Computed values

Task: estimate the hybrid DFT (HSE06) result for monoclinic ordered Rb0.5K1.5ZnSe2 (Cm).
Answer: calculated band gap 3.10 eV

As measured, BaO (rocksalt, Fm-3m) has a band gap of 4.0 eV.
Q: What does hybrid DFT (HSE06) give for B8 BaO?
A: The calculated band gap is 3.76 eV.

Task: estimate the DFT (PBEsol) result for orthorhombic SrPdRuGe2 (F222).
Answer: calculated band gap 0.00 eV

Task: estimate the hybrid DFT (HSE06) result for La2GaTe (R-3m).
Answer: calculated band gap 0.00 eV

Q: What does hybrid DFT (HSE06) give for tetragonal TaWGeSi3 (P4mm) (+1.6% (100) biaxial strain)?
A: The calculated band gap is 0.00 eV.

Q: What does M06-SX give for Sn9Si (R3m)?
A: The calculated band gap is 0.00 eV.

As measured, Th3P4 (Th3P4 type, I-43d) has a band gap of 0.43 eV.
Q: What does DFT (PBEsol) give for rhombohedral Th3P4 (R-3m)?
A: The calculated band gap is 0.00 eV.

Q: What does BLYP give for trigonal GaAl2PAs2 (P3m1) (-1.2% (0001) biaxial strain)?
A: The calculated band gap is 1.44 eV.

Task: estimate the LDA+SOC result for cubic ZrCu4Sn (F-43m).
Answer: calculated band gap 0.00 eV

Task: estimate the r²SCANh result for monoclinic Na2YInO4 (P2/m).
Answer: calculated band gap 4.09 eV

Task: estimate the DFT (r2SCAN) result for NbTi2Mo5 (I4/mmm) (on the lattice of NbW2Mo5).
Answer: calculated band gap 0.00 eV

Q: What does hybrid DFT (HSE06) give for cubic MgGeF6 (Fm-3m)?
A: The calculated band gap is 8.35 eV.

Task: estimate the evGW@r²SCAN result for hexagonal NaAlAsH (P6_3mc) (under uniaxial strain of +1% in the [11-20] direction).
Answer: calculated band gap 3.39 eV

Task: estimate the hybrid DFT (HSE06) result for rhombohedral Sc2CS (R3m) (+2% (0001) biaxial strain).
Answer: calculated band gap 0.80 eV

Task: estimate the hybrid DFT (HSE06) result for rhombohedral InYTe2 (R3m).
Answer: calculated band gap 0.48 eV

Task: estimate the hybrid DFT (HSE06) result for AgNi2VS4 (P-42m) (+1.2% uniaxial strain along [110]) (remark: doubtful).
Answer: calculated band gap 1.29 eV